{"formula": "TiAsTe", "sg": "Immm", "xc": "r²SCAN", "calculated density [g/cc]": 6.83, "decomposition energy ΔE_d (compound minus competing phases) [meV per atom]": 14, "E_coh [eV atom⁻¹]": 4.03, "DOS at the Fermi level [per eV per atom]": 0.12}
{"formula": "hexagonal YPdAl", "sg": "P-62m", "xc": "r²SCAN", "calculated density [g/cc]": 6.20, "decomposition energy ΔE_d (compound minus competing phases) [meV per atom]": 15, "E_coh [eV atom⁻¹]": 4.84, "DOS at the Fermi level [per eV per atom]": 0.67}
{"formula": "BaGaN", "sg": "P4/nmm", "xc": "HSE06", "calculated density [g/cc]": 5.54, "decomposition energy ΔE_d (compound minus competing phases) [meV per atom]": 109}
{"formula": "Na2ZnSnO4", "sg": "P2/m", "xc": "r2SCAN+rVV10", "calculated density [g/cc]": 5.41, "decomposition energy ΔE_d (compound minus competing phases) [meV per atom]": 27, "E_coh [eV atom⁻¹]": 4.23}
{"formula": "Fe2Zn5", "sg": "C2/m", "xc": "r²SCAN", "calculated density [g/cc]": 7.86, "decomposition energy ΔE_d (compound minus competing phases) [meV per atom]": 55, "E_coh [eV atom⁻¹]": 2.36, "DOS at the Fermi level [per eV per atom]": 0.37}
{"formula": "LaNi5In", "sg": "P63/mmc", "xc": "r²SCAN", "calculated density [g/cc]": 8.75, "decomposition energy ΔE_d (compound minus competing phases) [meV per atom]": 0, "E_coh [eV atom⁻¹]": 4.49, "DOS at the Fermi level [per eV per atom]": 0.80}
{"formula": "ternary skutterudite Ge3Ir2S3", "sg": "R-3", "xc": "r2SCAN+rVV10", "calculated density [g/cc]": 8.09, "decomposition energy ΔE_d (compound minus competing phases) [meV per atom]": -100, "E_coh [eV atom⁻¹]": 5.17, "measured": "IrGe1.5S1.5 (alloy, skutterudite-type): density 8.12 g/cm³ (298 K, X-ray diffraction)"}
{"formula": "Zn2GaPN4", "sg": "I-4", "xc": "r²SCAN", "calculated density [g/cc]": 5.63, "decomposition energy ΔE_d (compound minus competing phases) [meV per atom]": 12, "E_coh [eV atom⁻¹]": 4.14}
{"formula": "CuMg2InSe4", "sg": "I-42m", "xc": "r2SCAN+rVV10", "calculated density [g/cc]": 4.49, "decomposition energy ΔE_d (compound minus competing phases) [meV per atom]": 31, "E_coh [eV atom⁻¹]": 3.63}
{"formula": "CaNbB4", "sg": "P6/mmm", "xc": "r²SCAN", "calculated density [g/cc]": 4.67, "decomposition energy ΔE_d (compound minus competing phases) [meV per atom]": -1, "E_coh [eV atom⁻¹]": 6.12, "DOS at the Fermi level [per eV per atom]": 0.35}
{"formula": "Pt39Ag26F", "sg": "R3", "case": "no spin", "xc": "r²SCAN", "calculated density [g/cc]": 16.52, "E_coh [eV atom⁻¹]": 4.53, "DOS at the Fermi level [per eV per atom]": 0.723}
{"formula": "Ag16Mg7BeGe8O32", "sg": "I-4", "case": "no spin", "xc": "r²SCAN", "calculated density [g/cc]": 5.78, "E_coh [eV atom⁻¹]": 4.33}
{"formula": "ZrSnO4", "sg": "P2/c", "xc": "r²SCAN", "calculated density [g/cc]": 6.20, "decomposition energy ΔE_d (compound minus competing phases) [meV per atom]": 40, "E_coh [eV atom⁻¹]": 6.12}
{"formula": "Y4Se7", "sg": "P-42m", "xc": "optB86b-vdW", "calculated density [g/cc]": 5.75, "decomposition energy ΔE_d (compound minus competing phases) [meV per atom]": 20, "DOS at the Fermi level [per eV per atom]": 0.13}
{"formula": "Mo4O11", "sg": "Pc", "xc": "r2SCAN+U", "calculated density [g/cc]": 4.03, "decomposition energy ΔE_d (compound minus competing phases) [meV per atom]": 4}
{"formula": "bismuth platinate pyrochlore", "xc": "r²SCAN", "calculated density [g/cc]": 10.79, "decomposition energy ΔE_d (compound minus competing phases) [meV per atom]": 11, "E_coh [eV atom⁻¹]": 4.23}
{"formula": "Fe3GaN", "sg": "R-3m", "xc": "r²SCAN", "calculated density [g/cc]": 7.49, "decomposition energy ΔE_d (compound minus competing phases) [meV per atom]": 175, "E_coh [eV atom⁻¹]": 4.41, "DOS at the Fermi level [per eV per atom]": 0.19}
{"formula": "Fe4Pd5", "sg": "I4/mmm", "xc": "r²SCAN", "calculated density [g/cc]": 10.02, "decomposition energy ΔE_d (compound minus competing phases) [meV per atom]": 44, "E_coh [eV atom⁻¹]": 4.44, "DOS at the Fermi level [per eV per atom]": 0.89}
{"formula": "Lu2Se2S", "sg": "Fddd", "xc": "rev-vdW-DF2", "calculated density [g/cc]": 7.01, "decomposition energy ΔE_d (compound minus competing phases) [meV per atom]": 4}
{"formula": "PrPdCd", "sg": "P-62m", "xc": "r²SCAN", "calculated density [g/cc]": 8.56, "decomposition energy ΔE_d (compound minus competing phases) [meV per atom]": -16, "DOS at the Fermi level [per eV per atom]": 0.68}
{"formula": "InSbTe", "sg": "P21/m", "xc": "r²SCAN", "calculated density [g/cc]": 5.78, "E_coh [eV atom⁻¹]": 2.71}
{"formula": "InSbSi2Te6", "sg": "R3", "xc": "r2SCAN+rVV10", "calculated density [g/cc]": 5.54, "decomposition energy ΔE_d (compound minus competing phases) [meV per atom]": -2, "E_coh [eV atom⁻¹]": 3.23}
{"formula": "MnVSe3", "sg": "P21/m", "xc": "r²SCAN", "calculated density [g/cc]": 5.57, "E_coh [eV atom⁻¹]": 3.96}
{"formula": "Ag2HgSiTeS3", "sg": "Cm", "xc": "r2SCAN+rVV10", "calculated density [g/cc]": 5.84, "decomposition energy ΔE_d (compound minus competing phases) [meV per atom]": 68, "E_coh [eV atom⁻¹]": 3.27}
{"formula": "perovskite InCrO3", "xc": "r2SCAN+U+rVV10", "calculated density [g/cc]": 6.84, "decomposition energy ΔE_d (compound minus competing phases) [meV per atom]": 26}
{"formula": "LaYO2(O2)", "sg": "Cm", "xc": "r²SCAN", "calculated density [g/cc]": 5.71, "decomposition energy ΔE_d (compound minus competing phases) [meV per atom]": 28, "E_coh [eV atom⁻¹]": 6.39}
{"formula": "La4C", "sg": "Pm-3m", "case": "no spin", "xc": "r²SCAN", "calculated density [g/cc]": 6.12, "E_coh [eV atom⁻¹]": 4.62, "DOS at the Fermi level [per eV per atom]": 1.64}
{"formula": "MgSiAsP", "sg": "I212121", "xc": "r²SCAN", "calculated density [g/cc]": 2.98, "decomposition energy ΔE_d (compound minus competing phases) [meV per atom]": 4, "E_coh [eV atom⁻¹]": 3.63}
{"formula": "Y3GaO6", "sg": "Cmc21", "xc": "r²SCAN", "calculated density [g/cc]": 5.41, "decomposition energy ΔE_d (compound minus competing phases) [meV per atom]": 2, "E_coh [eV atom⁻¹]": 6.65}
{"formula": "RbVO3", "sg": "Pbcm", "xc": "r²SCAN", "calculated density [g/cc]": 3.56, "decomposition energy ΔE_d (compound minus competing phases) [meV per atom]": -20, "E_coh [eV atom⁻¹]": 5.33}
{"formula": "ZnBe3Se4", "sg": "P-43m", "xc": "r2SCAN+rVV10", "calculated density [g/cc]": 4.60, "decomposition energy ΔE_d (compound minus competing phases) [meV per atom]": 23, "E_coh [eV atom⁻¹]": 3.90}
{"formula": "LaNi4Cu", "sg": "Cmmm", "xc": "PBEsol", "calculated density [g/cc]": 8.71, "DOS at the Fermi level [per eV per atom]": 0.80}